According to MS-B86bl, RbOsF$_6$ (space group R-3m, #166) (remark: doubtful) has a directional harmonic mean hole mass ⟨1/m$_h$*⟩⁻¹ of 9.247 m₀. According to DFT-r2SCAN, KSiO$_2$H (space group Cmcm, #63) (remark: doubtful) has a directional harmonic mean hole mass ⟨1/m$_h$*⟩⁻¹ of 4.571 m₀.